Calculated properties

Q: What does rev-vdW-DF2 give for InB5As6 (Amm2) (at a pressure of 1.5 GPa)?
A: The lattice constant a is 6.914 Å, the lattice constant b is 3.473 Å, the lattice constant c is 18.84 Å, the density is 4.539 g/cm³, the mean distance to the nearest neighbour is 2.000 Å and the shortest distance from As to its first shell of neighbours is 1.865 Å.

Q: What does DFT-LDA give for a freestanding sheet of PtZrS3Se (remark: doubtful)?
A: The ionization potential is 6.21 eV.